KLi2TaS4 (space group I-42m)
functional: HSE06 hybrid DFT
calculated smallest valence-to-conduction band separation at the same k-point: 3.49 eV

ThPo2O6 (space group Immm)
functional: HSE06 hybrid DFT
calculated smallest valence-to-conduction band separation at the same k-point: 3.61 eV

Mg6SbAsN2 (space group Fm-3m)
functional: HSE06 hybrid DFT
calculated smallest valence-to-conduction band separation at the same k-point: 1.92 eV
calculated Eg^SOC: 1.73 eV

Cs4NaGaO4 (space group I222)
functional: HSE06 hybrid DFT
calculated smallest valence-to-conduction band separation at the same k-point: 4.07 eV

K2SrTa2O7 (space group I4/mmm)
functional: HSE06 hybrid DFT
calculated smallest valence-to-conduction band separation at the same k-point: 4.10 eV

Au3VTe4 (space group P-43m)
functional: HSE06 hybrid DFT
calculated smallest valence-to-conduction band separation at the same k-point: 1.24 eV

RbSb2(PO4)(SO4)2 (space group P-1)
functional: HSE06 hybrid DFT
calculated smallest valence-to-conduction band separation at the same k-point: 5.65 eV

α-stannous selenide (space group Pnma)
functional: HSE06 hybrid DFT
calculated smallest valence-to-conduction band separation at the same k-point: 1.30 eV
lab value: smallest direct gap 1.3 eV (bulk)

tellurium(VI) oxide (space group Fd-3m)
functional: r2SCAN meta-GGA
calculated smallest valence-to-conduction band separation at the same k-point: 1.45 eV

LiInHPO3 (space group C2)
functional: HSE06 hybrid DFT
calculated smallest valence-to-conduction band separation at the same k-point: 3.53 eV

3R-zirconium(II) chloride (space group R3m)
functional: HSE06 hybrid DFT
calculated smallest valence-to-conduction band separation at the same k-point: 2.11 eV

Hg2AlSBr2 (space group C2/m)
functional: r2SCAN+rVV10
calculated smallest valence-to-conduction band separation at the same k-point: 1.49 eV